DFT results

r2SCAN predicts that monoclinic TiWSn2 (space group P21/m, No. 11) has a ρ of 9.55 g/cc, a ΔE vs. competing phases of 376 meV/atom, a cohesive energy of 4.61 eV atom⁻¹ and a N(E_F) of 0.44 per eV per atom.